DFT results

Compound & Symmetry & System & Functional & Remark & Result & experiment \\
\hline
K2TaNbO6 & P4/mmm & - & PBEsol & - & formation energy from the elements -2.70 eV/atom & - \\
NbMoCN & P3m1 & neutral Mo vacancy, 36-atom cell, from the pure elements & PBE & - & E$_{form}$ 2.77 eV & - \\
Sn$_{3}$SeTe$_{2}$ & P$\bar{3}$m1 & (10$\bar{1}$0) facet, t$_{film}$ = 15.1 Å & r2SCAN & - & conduction band minimum below the vacuum level 4.05 eV & - \\
SrAgAs & P6$_{3}$/mmc & (11$\bar{2}$0) facet, t$_{film}$ = 8.9 Å & PBE+D3(BJ) & - & IP 3.60 eV & - \\
NbW & Pm$\bar{3}$m & - & AM05 & - & DOS near E$_{F}$ (about ±0.4 eV) 0.651 states/eV per atom; mixing energy relative to Nb and W in the Im$\bar{3}$m structure -44.07 meV per atom & - \\
La$_{4}$BiSb & I4mm & V$_\text{Sb}$ (q = 0) center, 30 atoms/cell & PBEsol & - & DOS near E$_{F}$ (about ±0.4 eV) 1.318 states/eV per atom & - \\
WZ AlAs & - & (11$\bar{2}$0) facet, t$_{film}$ = 4.0 Å & PBE & - & IP 5.70 eV & AlAs (F-43m): ionisation energy = 6 eV \\
GeSiC2 & R3m & (11-20) surface, 6.4 Å film & PBE & - & avg. NN distance r$_{NN}$ 1.703 Å; distance between the top and bottom atomic planes of the slab 5.222 Å; shortest interatomic distance 1.337 Å & - \\
InAl$_{2}$GaO$_{6}$ & R3 & - & PBE+D3 & doubtful: it includes the strain energy of another functional's geometry & mixing energy relative to InAl$_{3}$O$_{6}$ and InGa$_{3}$O$_{6}$ in the R3 structure 14.22 meV per atom & - \\
Mn$_{2}$NF & R$\bar{3}$m & O$_\text{F}$ center, 1 in every 7 substituted & r2SCAN+rVV10 & not the ground state & DOS near E$_{F}$ (about ±0.4 eV) 0.354 states/eV per atom; spin polarisation of the electronic states near the Fermi level 11.20 %; total spin moment per cell 65.95 μ_B; largest single-site spin moment (m$_{max}$) 4.005 μ_B & - \\
Sb$_{2}$S$_{3}$ & C2/m & freestanding sheet, thickness 1 layer & PBE+D3(BJ) & - & formation energy from the elements -0.29 eV/atom & - \\
CaSO3 & Pnma & - & PBE & - & hole effective mass (harmonic mean over directions) 2.598 m_0 & - \\
GeSiO$_{4}$ & P2$_{1}$/c & - & revTPSS & - & computed widest band gap in the vicinity of the Fermi level 3.217 eV; computed energy separation between the highest filled and lowest empty states 3.217 eV & - \\
WSiC$_{2}$ & P6$_{3}$mc & - & r2SCAN & - & DOS near E$_{F}$ (about ±0.4 eV) 0.370 states/eV per atom & - \\
Cu3Al & P21/m & Zn substituting for Al, 25% Zn & r2SCAN & - & length of lattice vector a 4.269 Å; lattice constant b 2.707 Å; lattice parameter c 8.699 Å; average bond length at the dopant site (12 nearest neighbors) 2.611 Å; per-atom volume change ΔV/V$_{0}$ -0.582 % & - \\
Al$_{3}$AsSb$_{2}$ & Imm2 & (010) facet, t$_{film}$ = 12.7 Å & r2SCAN & - & surface formation energy 0.65 J m⁻² & - \\
MnSb & - & thin (11$\bar{2}$0)-oriented layer, thickness ~8 Å, Ni replacing the outermost Mn atoms & PBE & - & DOS near E$_{F}$ (about ±0.2 eV) 0.766 states/eV per atom; spin polarisation of the electronic states near the Fermi level -4.93 %; largest single-site spin moment (m$_{max}$) 2.545 μ_B & - \\
AlPO4 & I-4 & Sn substituting for Al, 1 in 5 & BLYP & - & total spin moment per cell 1 μ_B; largest single-site spin moment (m$_{max}$) 0.352 μ_B & - \\
SnSiO$_{4}$ & P$\bar{4}$2$_{1}$m & (100) facet, t$_{film}$ = 6.8 Å & PBE & - & computed band-gap energy 1.97 eV & - \\
KCaCO3F & P-6m2 & (11-20) surface, 7.7 Å film & PBE & - & surface formation energy 0.43 J m⁻² & - \\
CuAl2-type CrSb$_{2}$ & I4/mcm & (101) facet, t$_{film}$ = 4.3 Å & PBE & - & largest single-site spin moment (m$_{max}$) 3.715 μ_B & - \\
GeSb$_{2}$SeTe$_{3}$ & R3m & - & rev-vdW-DF2 & doubtful: the gap is so narrow that the bands may be inverted & hole effective mass (harmonic mean over directions) 0.096 m_0 & - \\
4H-CdI2 & P63mc & sheet, 3 layers & LDA & - & energy of cleavage 0.12 J m⁻² & - \\
In$_{2}$Ga$_{2}$SSe$_{3}$ & P3m1 & - & PET-OMat-S+D3(BJ) (machine-learned potential) & - & C$_{44}$ 9.94 GPa & - \\